{"formula": "CdSiMoO₆", "sg": "P312", "xc": "vdW-DF-C09", "electron band mass [m_0]": 1.10}
{"formula": "nitratine (NaNO₃)", "case": "at 8 GPa", "xc": "r2SCAN", "remark": "doubtful", "electron band mass [m_0]": 2.91}
{"formula": "ordered GeS₀.₂₅Se₀.₂₅Te₀.₅", "sg": "Pm", "case": "applied [100]–[010] shear of +1.12%", "xc": "LDA", "remark": "doubtful: the gap is so narrow that the bands may be inverted", "electron band mass [m_0]": 0.31}
{"formula": "ordered SnGe₀.₅Si₁.₅N₄", "sg": "Pm", "case": "under uniaxial strain of -2.4% in the [001] direction", "xc": "PBE", "electron band mass [m_0]": 0.32}
{"formula": "CdAgPO₄", "sg": "Cmcm", "case": "biaxially strained by -1.5% in the (001) plane", "xc": "PBE", "electron band mass [m_0]": 0.33}
{"formula": "TiSiO₄", "sg": "P2₁/c", "xc": "PBEsol", "electron band mass [m_0]": 1.50}
{"formula": "LuVS4", "sg": "I41/amd", "xc": "r2SCAN", "electron band mass [m_0]": 0.60}
{"formula": "CdPbO₂", "sg": "P2₁/m", "xc": "r2SCAN", "electron band mass [m_0]": 0.38}
{"formula": "YInGa4Al2N8", "sg": "Pm", "case": "+2.4% uniaxial strain along [100], other dimensions held", "xc": "PBE", "electron band mass [m_0]": 0.18}
{"formula": "LiOH", "sg": "P4/nmm", "case": "biaxially strained by -1% in the (001) plane", "xc": "PBE+D3(BJ)", "electron band mass [m_0]": 0.68}
{"formula": "Cd₃MnS₄", "sg": "Pmm2", "xc": "r²SCAN+rVV10", "electron band mass [m_0]": 0.20}
{"formula": "ordered Ba₀.₅Sr₀.₅FCl", "sg": "Imma", "xc": "r2SCAN", "electron band mass [m_0]": 0.56}
{"formula": "TlPbI₃", "sg": "Pm3̄m", "case": "at 6 GPa", "xc": "PBEsol", "electron band mass [m_0]": 0.07}
{"formula": "Na₆AsPS₄Se₄", "sg": "P1", "case": "biaxially strained by +1% in the (001) plane", "xc": "PBEsol", "electron band mass [m_0]": 0.50}
{"formula": "B2NP", "sg": "Pmm2", "xc": "GFN1-xTB (tight binding)", "remark": "doubtful", "electron band mass [m_0]": 0.62}
{"formula": "ordered Ba₀.₅Sr₀.₅HfO₃", "sg": "Amm2", "xc": "PBEsol", "electron band mass [m_0]": 0.56}
{"formula": "alpha-TeO2", "sg": "P41212", "case": "-1.2% uniaxial strain along [110]", "xc": "r2SCAN", "electron band mass [m_0]": 0.93}
{"formula": "Hf₂SnO₆", "sg": "P3̄m1", "case": "at 10 GPa", "xc": "PBEsol", "electron band mass [m_0]": 0.63}
{"formula": "Mg2GeSiN4", "sg": "P21", "case": "+0.5% biaxial strain in the (010) plane", "xc": "PBEsol", "electron band mass [m_0]": 0.30}
{"formula": "CrO", "sg": "P4₂/mmc", "case": "biaxially strained by +1.6% in the (001) plane", "xc": "SCAN", "electron band mass [m_0]": 0.90}
{"formula": "Pb2HfTiO6", "sg": "I4mm", "case": "at 2.5 GPa", "xc": "r2SCAN", "remark": "doubtful", "electron band mass [m_0]": 0.94}
{"formula": "ordered Ge₀.₅Si₀.₅O₂", "sg": "C2", "xc": "GLLB-SC", "electron band mass [m_0]": 0.70}
{"formula": "thortveitite-type Mn2P2O7", "sg": "C2/m", "case": "at 3 GPa", "xc": "r2SCAN", "remark": "doubtful", "electron band mass [m_0]": 2.35}
{"formula": "SnZnO₂", "sg": "C2/m", "xc": "rev-vdW-DF2", "electron band mass [m_0]": 0.15}
{"formula": "Mg₂ZrO₄", "sg": "Imma", "case": "under uniaxial strain of +3% in the [010] direction", "xc": "PBEsol", "electron band mass [m_0]": 1.32}
{"formula": "In3Ga2N5", "sg": "R-3m", "xc": "PBE", "remark": "doubtful: the gap is so narrow that the bands may be inverted", "electron band mass [m_0]": 0.22}
{"formula": "rock-salt MgSe", "sg": "Fm3̄m", "xc": "LDA", "electron band mass [m_0]": 0.27}
{"formula": "PbSnI₆", "case": "2D form", "xc": "PBEsol", "electron band mass [m_0]": 1.12}
{"formula": "Mg₄Ga₂O₇", "sg": "P6₃/mmc", "xc": "r²SCAN+rVV10", "electron band mass [m_0]": 0.31}
{"formula": "ordered LiTa₀.₅Nb₀.₅O₃", "sg": "R3̄", "case": "at 4 GPa", "xc": "PBEsol", "electron band mass [m_0]": 0.62}
{"formula": "LaB2O4Cl", "sg": "P-1", "case": "at 8 GPa", "xc": "r2SCAN", "remark": "doubtful", "electron band mass [m_0]": 2.96}
{"formula": "SnPb3Se2Te2", "sg": "C2/m", "xc": "PBE", "remark": "doubtful", "electron band mass [m_0]": 0.11}